Simulation summary

Y-doped tetragonal (P42/nmc) HfO2 with Y on 12.5% of cation sites and compensating vacancies on 3.12% of O sites, -2% biaxial strain relative to the polar phase's (111) plane, lowest-energy orientation for this phase, one Hf28Y4O62 SQS cell by r2SCAN+rVV10 (remark: the tetragonal cell is distorted, and is tetragonal only on average) => effective coordination number around Y 7.7, mean bond length around Y 2.321 angstrom, effective coordination number around Hf 6.8, mean bond length around Hf 2.133 angstrom, effective coordination number around O 3.5, mean bond length around O 2.150 angstrom